Simulation summary

formula	space group	system	method	remark	⁶⁹Ga A-tensor eigenvalue of least magnitude [MHz]	⁶⁹Ga A-tensor eigenvalue of intermediate magnitude [MHz]	principal value of A(⁶⁹Ga) with the greatest magnitude [MHz]
hexagonal gallium nitride	-	Li(Ga)–Fe(Ga) pair, charge 0, spin 5/2, about C1 symmetry, nucleus: Ga with 4 N at 1.93 to 1.96 Å, 3.2 Å from the atom with the most spin	HSE	the ground state is unsure; may be spin-contaminated; the isotropic part lacks core polarization	16.9	17.5	22.5
zinc-blende GaP	F-43m	N on P's site next to O on P's site, charge 0, spin 1/2, about Cs symmetry, nucleus: Ga with 1 N at 2.05 Å and 2 P at 2.43 Å, with the most spin	HSE	the isotropic part lacks core polarization	2263	2271	2498
β-Ga2O3	C2/m	Be on Ga's site next to Ti on Ga's site, charge +1, spin 1/2, on the Ga site with 4 O at a mean 1.84 Å and the Ga site with 6 O at a mean 2.00 Å, about Cs symmetry, nucleus: Ga with 4 O at 1.83 to 1.88 Å, 3.35 Å from the atom with the most spin, mean of 2 alike	HSE	the isotropic part lacks core polarization	-2.41	-3.59	-3.75